Computed values

Task: estimate the r2SCAN ΔSCF result for an In atom (with a share of the trapped electrons; neighbours O at 2.11, 2.15, 2.26 and 2.31 Å; nearest metal In at 2.86 Å; 4.88 Å from the defect) at interstitial H (charge -1; as a hydroxyl; nearest metals Zn at 2.2 Å, Zn at 2.2 Å, Zn at 2.6 Å, In at 2.7 Å and In at 2.9 Å) in amorphous In-Zn mixed oxide with a molar In-to-Zn ratio of 1:2 (remark: not checked against measurements; a learned potential made the glass; it may ionize in a larger cell; metals trap two of the electrons, and in HSE06 such forms are almost never as stable as charge +1; without the cell's charged background, about 0.2 eV higher per unit of positive charge).
Answer: In 3d core-level binding energy shift relative to the In average in the defect-free film -0.57 eV

Q: What does PBEsol on rescaled r2SCAN geometries give for the iodine interstitial in Al1 Rh1 [#221] (preferred site, I with 2 Al and 4 Rh as neighbors, host Al displaced from regular lattice positions, HI as I source and H2 as by-product) (remark: not checked against measurements; the small cell strains the interstitial, raising its energy)?
A: The solution energy without ZPE correction is 11.60 eV and the heat of solution with the ZPE correction calculated in r2SCAN is 11.63 eV.

Q: What does LAK on r2SCAN geometries give for an In atom (bonded to 5 O; 3.41 Å from the defect) at interstitial H (charge +1; as a hydroxyl; nearest metals In at 2.6 Å, In at 2.6 Å, In at 2.6 Å, In at 2.7 Å and In at 2.8 Å) in amorphous In2O3 (remark: such values missed their lab check, which had only other elements; a learned potential made the glass)?
A: The indium-115 quadrupolar coupling C_Q is 91 MHz.

Task: estimate the rev-vdW-DF2 result for an ordered monolayer of the phosphonic acid C6H2F5O3P (R-PO(OH)2 → RPO3H* + H*, R = pentafluorophenyl, H* on a surface anion) on bare AlN(10-10) (3.24 molecules per nm², 2 per cell) (remark: protons moved, so the layer isn't quite the equation's product).
Answer: average number of molecule–surface bonds 2 per molecule and avg. bond length, adsorbate O to substrate Al 1.75 Å